Computed values

## La3BiO4Se3 in Amm2, no. 38
r²SCAN results
mean LO phonon frequency ωLO: 28 meV

## Rb2Te5 in C2/m, no. 12
r²SCAN+rVV10 and r²SCAN results
mean LO phonon frequency ωLO: 14 meV

## KPt2Se3 in R-3m, no. 166
r²SCAN+rVV10 and r²SCAN results
mean LO phonon frequency ωLO: 15 meV

## Sr3Mg2Cu2P4 in P-3m1
r²SCAN results
mean LO phonon frequency ωLO: 34 meV

## Li3RhH4 in Cmcm, no. 63
r²SCAN results
mean LO phonon frequency ωLO: 49 meV

## PS3F in Pc
r²SCAN+rVV10 and r²SCAN results
mean LO phonon frequency ωLO: 43 meV

## palladium(II) selenite (PdSeO3) in P2_1/m, no. 11
r²SCAN+rVV10 and r²SCAN results
mean LO phonon frequency ωLO: 60 meV

## ordered Sr0.5Ca0.5S in R-3m, no. 166
r²SCAN+rVV10 and r²SCAN results
mean LO phonon frequency ωLO: 40 meV

## cadmium thiogallate (CdGa2S4)
r²SCAN results
mean LO phonon frequency ωLO: 36 meV

## LuCuW2O8 in P2/c, no. 13
r²SCAN results
mean LO phonon frequency ωLO: 47 meV

## BaAsSe3 in P2_1/c, no. 14
r²SCAN+rVV10 and r²SCAN results
mean LO phonon frequency ωLO: 16 meV

## Ba6Sc2W3O18 in R-3m
r²SCAN results
mean LO phonon frequency ωLO: 65 meV

## ThOSe in P4/nmm
r²SCAN results
mean LO phonon frequency ωLO: 42 meV

## disilver oxalate (AgCO2) in P2_1/c, no. 14
r²SCAN results
mean LO phonon frequency ωLO: 27 meV

## K2NaBP2 in C2/m
r²SCAN+rVV10 and r²SCAN results
mean LO phonon frequency ωLO: 26 meV

## CdInPS in R3m, no. 160
r²SCAN+rVV10 and r²SCAN results
mean LO phonon frequency ωLO: 38 meV

## lithium triniobate (LiNb3O8) in C2/c, no. 15
r²SCAN results
mean LO phonon frequency ωLO: 87 meV

## Bi12TiO20 in I23, no. 197
r²SCAN results
mean LO phonon frequency ωLO: 45 meV

## NaPrTe2 in Fd-3m, no. 227
r²SCAN+rVV10 and r²SCAN results
mean LO phonon frequency ωLO: 21 meV

## BiIn2Se4 in P4/nnc
r²SCAN+rVV10 and r²SCAN results
mean LO phonon frequency ωLO: 20 meV

## Sr2ZnAsN in P2_1/m, no. 11
r²SCAN results
mean LO phonon frequency ωLO: 34 meV

## La2InSbO7 in Imma, no. 74
r²SCAN results
mean LO phonon frequency ωLO: 60 meV

## Zr2FePtSb2 in I-42d, no. 122
r²SCAN results
mean LO phonon frequency ωLO: 32 meV